Calculated properties

In7AlSb8 in Pmm2 by r2SCAN (remark: doubtful: the cell's symmetry or starting geometry may have kept it from a lower structure) -> V/N 27.5 Å3/atom
GaAl$_6$NAs$_6$ in Cm, #8, -2.4% uniaxial strain along [100] by r2SCAN -> conduction-band effective mass 0.19 m0